Computed values

Task: estimate the RPBE + harmonic transition-state theory on rescaled rev-vdW-DF2 geometries and vibrations result for near-surface diffusion of atomic B into the Mo(100) slab (1.3 B atoms/nm², from its most stable site on the surface to that up to 2.15 Å deep) (remark: not checked against measurements; the saddle leads to a state with a displaced host atom).
Answer: log₁₀ k (T = 200 °C, k in s⁻¹) -9.3, log₁₀ k (T = 300 °C, k in s⁻¹) -5.4 and log₁₀ k (T = 400 °C, k in s⁻¹) -2.6

Q: What does r2SCAN+rVV10 give for a single Re adatom on bare α-quartz SiO2(0001), closed by siloxane bridges?
A: The nearest O neighbor distance in the transition-state geometry of the most favorable hop is 3.52 Å, the saddle-point height over the outermost atom of the clean surface, lowest-energy hopping path is 3.26 Å, the Bader charge at the transition state of the lowest-barrier hop is 0.04 e and the Hirshfeld spin moment (absolute value) of the diffusing adatom at the top of the lowest hopping barrier is 4.98 Bohr magnetons.

Q: What does HSE06-D3(BJ)//r2SCAN+rVV10 give for the etch step (*N)2(*NH)SiF + HF(g) → (*N)2SiF2···*NH2 (HF adding across the Si-N back bond (to *NH)) on NH2/NH-terminated β-Si3N4(0001) (6.0 and 6.0 nm⁻², respectively) (1.50 nm² cell) (remark: r2SCAN+rVV10 missed its lab check on barriers)?
A: The activation energy from the adsorbed state is 1.46 eV, the ETS relative to the separated reactants is 0.75 eV and the activation energy of the reverse reaction is 0.48 eV.

Q: What does TASK on r2SCAN geometries give for Si-substituted cubic SrTiO3 (Pm-3m) ([Si] = 1.0×10²¹ cm⁻³, 6.25% of Ti sites) (periodic array of neutral dopants, at the undoped r2SCAN lattice, no spin-orbit coupling) (remark: not checked against measurements)?
A: The host-band free-carrier count per dopant is 0.00.

Q: What does PBE0-D3(BJ)//ωB97X-D3(BJ) give for the product complex (PC) for the ligand exchange W(CH3)F5(g) + Al(CH3)3(g) → W(CH3)2F4(g) + Al(CH3)2F(g) (singlet) (remark: not checked against measurements)?
A: The relative enthalpy ΔH at 298 K (isolated reactants taken as zero) is -186.6 kJ mol⁻¹.

Task: estimate the BEEF-vdW on rev-vdW-DF2 geometries result for an ordered monolayer of the phosphonic acid C11H25O3P (R-PO(OH)2 → RPO3H* + ½ H2, R = undecyl) on pristine (111) facet of Ag (3.47 molecules per nm², 1 per cell) (remark: this kind of calculation missed its lab check; such changes were mostly too negative).
Answer: coating-induced work function change -0.33 eV

Task: estimate the r2SCAN result for a cadmium-on-indium substitution neighboring a carbon-on-phosphorus substitution in zinc-blende InP (charge -1, C3v symmetry, local vibrational mode: the 2nd highest of 2) (remark: a nearby empty level may soften the modes too much; may depend on the cell's size and k-points; may lie within the host's longitudinal optical band).
Answer: harmonic vibrational wavenumber 348 cm⁻¹

Q: What does r2SCAN on r2SCAN+rVV10 geometries give for a surface Al atom (bonded to 3 N, and to N of the adsorbate; 0.1 Å above the adsorbate-free surface's top heavy atom; Al-N 1.81 to 1.93 Å, Al-adsorbate N 1.93 Å) beside reacted Sn(NMe2)4 (split into C4H12N2Sn (on Al and N), C2H6N (on Al and N) and C2H6N (on Al)) on clean (10-10) surface of AlN (coverage 0.59 per nm²) (remark: other products may be lower)?
A: The ground-state Bader charge of Al is 2.40 e and the q_Bader(Al) with the core hole (hole charge included) is 2.68 e.

Task: estimate the r2SCAN result for an N vacancy plus F close to the interface between Si3N4 and a polar face of GaN (5.1 Å into the amorphous Si3N4 from interface 1, the Ga face, (0001), of GaN against Si3N4) (remark: one site in one model; includes a wider rearrangement of the stack; its rebonding leaves an atom further out short of a bond; not checked against measurements).
Answer: F passivation (binding) energy vs. interstitial F at 4.7 Å depth in amorphous Si3N4, EF − EV = 0 in GaN, positive if bound 2.45 eV

Task: estimate the HISS result for a tin vacancy in rutile SnO2 (net spin 0 μB at charge 0 and 1 μB at charge -1, in a metastable form at charge 0) (remark: the same atoms are lower as another defect; this method missed its lab check).
Answer: ε(0/-) − Ev 1.84 eV and Ec − ε(0/-) 2.21 eV

Q: What does binary-encounter-Bethe (BEB) theory on G0W0 levels//ωB97X-D3(BJ) give for gaseous As(NEtMe)2(OH) (name: bis(ethylmethylamino)(hydroxy)arsine) (remark: not checked against measurements)?
A: The electron-impact total ionization cross section (TICS) at 10 eV is 0.510 Å², the electron-impact total ionization cross section (TICS) at 12 eV is 1.40 Å², the electron-impact total ionization cross section (TICS) at 15 eV is 4.09 Å², the electron-impact total ionization cross section (TICS) at 20 eV is 10.3 Å², the electron-impact total ionization cross section (TICS) at 30 eV is 19.5 Å² and the electron-impact total ionization cross section (TICS) at 50 eV is 27.1 Å².

Task: estimate the HSE06 on r2SCAN geometries result for an O atom (bonded to 3 In and 1 Zn; 2.70 Å from the defect) at an O vacancy holding one H (charge -1; as H on metal; the missing O was bonded to 4 In; nearest metals In at 2.1 Å, In at 2.1 Å, In at 2.5 Å, In at 2.6 Å and In at 2.8 Å) in a-In–Ga–Zn–O with cation ratio In:Ga:Zn = 3:1:1 (remark: such values missed their lab check; a learned potential made the glass; it may ionize in a larger cell; metals trap two of the electrons, and in HSE06 such forms are almost never as stable as charge +1).
Answer: ¹⁷O C_Q 2.47 MHz

Q: What does DD-RSH-CAM give for interstitial Pd in HfZrO4 (P21) (an ordered alloy) (remark: a further charge may be stable; a lower state may be missing; this method missed its lab check)?
A: The highest thermodynamically stable charge state is 4 e and the lower limit of the stable charge states is -4 e.

Task: estimate the optB86b-vdW on r2SCAN geometries result for Ir migration by the interstitial mechanism in WN (Pm-3m) (remark: not checked against measurements).
Answer: migration barrier in all three dimensions 5.11 eV, solution energy at the highest saddle point, relative to bulk Ir 7.82 eV, true interstitial energy above the ground-state configuration on a host lattice site 0.66 eV and interstitial migration energy Em along a path that never takes a substitutional site 5.29 eV

Q: What does RPBE ΔSCF on r2SCAN+rVV10 geometries give for a C atom (bonded to 2 F and 2 C; one of 4 alike) of intact adsorbed octafluorocyclobutane on TiSi2(001) (Strukturbericht C54, clean surface) (coverage 0.64 per nm²) (remark: its lab check passed, but had no case like this; the thin slab distorts; the surface is metastable, as it has a lower form; at best metastable, as a reacted form is lower)?
A: The C 1s core-level binding energy (CLBE, Fermi-level reference, aligned to one measured peak) is 290.54 eV.

Q: What does TASK give for V_C near the interface of SiO2 on the polar faces of 4H-SiC, model 3 (3.2 Å into the 4H-SiC from interface 2, the C face, (000-1), of 4H-SiC against SiO2, at a site bonded to 4 Si) (remark: one site in one model; shallow levels aren't counted; includes a wider rearrangement of the stack; the carrier is trapped on other atoms nearby; involves a charge that breaks a bond of the interface's own)?
A: The stable charge state at the VBM of 4H-SiC is 2 e and the stable charge state at the CBM of 4H-SiC is -2 e.

Task: estimate the DD-r2SCAN result for tungsten in an interstitial position in corundum (Al2O3) (net spin 0 μB at charge 0 and 1 μB at charge -1) (remark: a lower electronic state was found; one charge is never the lowest (negative U); from an extrapolated curve; such values missed their lab check).
Answer: E(q = -1, Req of q = 0) − E(q = -1, Req of q = -1) 3.04 eV

Q: What does ωB97M-V/C-PCM//B3LYP-D4 give for the aqueous cleavage of the Si-O bond of SiF3-OAl(OH)2(H2O) (a cluster model of a silicate of Al) by water (helped by H3PO4) (3 further explicit waters, etchant at 1 mol/L, associative path) (remark: this method missed its lab check; the metal has fewer neighbors than in many solids, so may react far more easily than its film; the metal may hold too few waters; forms with a further bridge, which can be much lower, were left out)?
A: The overall free-energy barrier ΔG‡ (25 °C, largest climb from the reactants or any earlier minimum) is 56.3 kJ mol⁻¹ and the per-bond log10 TST rate (rate in s⁻¹) for 1 M etchant at T = 25 °C is 2.9.

Task: estimate the r2SCAN result for lead-doped InP (F-43m) with a dopant concentration of 6.1×10²⁰ atoms/cm³ (3.12% of the indium replaced) (periodic array of neutral dopants, at the undoped r2SCAN+rVV10 lattice, no spin-orbit coupling) (remark: not checked against measurements; its carriers are neither clearly free nor bound; the conduction band edge is ill-defined).
Answer: doping-induced conduction band edge shift ΔEc for the lowest split level (majority spin) -0.467 eV, share of spectral weight held by the lowest level resulting from the splitting of the majority-spin CBM 39 %, ΔE on doping (2nd-lowest sublevel of the split CB edge, majority spin) 0.157 eV and majority-spin weight of the second-lowest level split from the CBM 59 %

Q: What does RPBE give for an isolated Ti adatom on strained W(110) (in-plane εxx = εyy = −3%) (remark: the same calculation in r2SCAN+rVV10 missed its lab check on metal adatoms)?
A: The Ead, free-atom reference (negative for exothermic adsorption) is -4.891 eV.

Task: estimate the r2SCAN ΔSCF on r2SCAN+rVV10 geometries result for a C atom (bonded to H, 2 C and Co) of intact adsorbed CoCp(CO)2 on clean (100) surface of TiN (coverage 0.86 per nm²) (remark: not checked against measurements; partly dissociated, with a bond stretched by over 18%).
Answer: core-level C 1s binding-energy shift (relative to C bonded to H, 2 C and Co in gaseous CoCp(CO)2, after adding the adsorbate-free surface's work function) -3.71 eV, initial-state part of the C 1s shift (relative to C bonded to H, 2 C and Co in gaseous CoCp(CO)2, after adding the adsorbate-free surface's work function) -1.39 eV and final-state (screening) part of the C 1s shift (relative to C bonded to H, 2 C and Co in gaseous CoCp(CO)2, after adding the adsorbate-free surface's work function) -2.32 eV

Q: What does HSE06 give for a nitrogen-on-oxygen substitution neighboring a fluorine-on-oxygen substitution in ferroelectric orthorhombic HfO2 (charge +1, spin 1/2, on the O site with 3 Hf at a mean 2.10 Å and the O site with 3 Hf at a mean 2.10 Å, about C1 symmetry, nucleus: O with 4 Hf at 2.12 to 2.24 Å, 2.79 Å from the atom with the most spin) (remark: the electron may be partly the host's own)?
A: The integrated p spin density inside the atomic PAW sphere is 0.018 electrons.

Task: estimate the r2SCAN-D4/SMD//B3LYP-D4 result for Si–N bond cleavage by aqueous H2PO4⁻ in the silicon nitride cluster model Si(NHSiH3)(OH)2-NHSiH3 (3 further explicit waters, etchant at 1 mol/L, associative path) (remark: this method missed its lab check).
Answer: G_rel of the reactant complex (RC) at 25 °C, with the infinitely separated reactants set to zero 0.5 kJ mol⁻¹, ΔG of TS1 for Si-O bond formation at 25 °C with respect to the separate reactants 50.8 kJ mol⁻¹, Gibbs free energy change for forming the intermediate adduct from the separated reactants at 25 °C -5.5 kJ mol⁻¹, G_rel(TS2) at 25 °C (Si–N bond rupture, isolated reactants = 0) -0.7 kJ mol⁻¹ and ΔG(separated reactants → product complex) at 25 °C -39.7 kJ mol⁻¹

Q: What does r2SCAN give for an H atom (of a hydroxyl; nearest O at 0.987 and 1.71 Å; its O has Zn at 1.99 Å (which has 4 O), In at 2.15 Å (5 O), Zn at 2.32 Å (5 O)) at interstitial H (charge +1; as a hydroxyl; nearest metals Zn at 2.3 Å, Zn at 2.4 Å, In at 2.7 Å, Zn at 2.9 Å and In at 2.9 Å) in amorphous oxide of In and Zn in the atomic ratio 2:1 (remark: such values missed their lab check, which had only other elements; a learned potential made the glass)?
A: The ²H QCC (C_Q) is 0.226 MHz and the electric-field-gradient (EFG) asymmetry η is 0.04.